r²SCAN+rVV10 gives single Sc atom on suspended single-layer InSe with one V_Se in the top face (remark: this method missed its lab check) a transition-state energy for penetration relative to the free atom of -2.91 eV, a transition-state energy for passing through the sheet, relative to bulk Sc of 1.29 eV and an energy difference between the penetration transition state and an adatom on the pristine sheet, positive if the transition state is higher of 0.27 eV. rev-vdW-DF2 on r²SCAN+rVV10 geometries predicts that defect-free freestanding graphene with one Cl atom on it (remark: r2SCAN+rVV10 missed the one such barrier measured; bonds of the sheet break open; partly strain, at r2SCAN+rVV10's lattice constant) has a transition-state energy for permeation relative to the free atom of 11.97 eV and an energy of the penetration transition state referenced to ½ Cl₂ of 13.38 eV. rev-vdW-DF2 on r²SCAN+rVV10 geometries predicts that a lone N atom on free-standing graphene with a 90°-rotated C-C bond (Stone-Wales defect) (remark: r2SCAN+rVV10 missed the one such barrier measured; bonds of the sheet break open; partly strain, at r2SCAN+rVV10's lattice constant) has a transition-state energy for permeation relative to the free atom of -1.68 eV, an energy of the penetration transition state referenced to ½ N₂ of 3.43 eV and a transmission transition-state energy referenced to the adsorbed atom on the undefected layer of -0.90 eV. r²SCAN+rVV10 predicts that one N atom on free-standing monolayer h-BN with a six-atom hole (one ring) whose 6 rim atoms each carry one H (remark: not checked against measurements; roughly relaxed, and needn't be a minimum or a saddle) has an energy versus the free atom at the pore neck of the widest channel of 0.70 eV.